Computed values

Ti2NbSi (P42/n), (100) surface; DFT (PBEsol); surface energy γ 2.33 J/m²
LiCrS2 (P-3m1); hybrid DFT (HSE06); calculated Eg 2.48 eV
α-Fe6Ga5; DFT (r2SCAN); mean atomic volume 13.2 Å³/atom
CuZnP4O12 (C2/c); r²SCAN+U; mean atomic volume 11.7 Å³/atom
TiRe3 (P6_3/mmc); DFT (r2SCAN); net magnetic moment μ 0.00 μ_B/atom
Ag2BeSiS4 (Pc); DFT (r2SCAN); mean atomic volume 19.2 Å³/atom
(101) HgGeS surface (P2_1/m); r²SCAN+rVV10; surface energy γ 0.29 J/m²
(211) Fe13Rh3 surface (P4/mmm); DFT (r2SCAN); surface energy γ 2.57 J/m²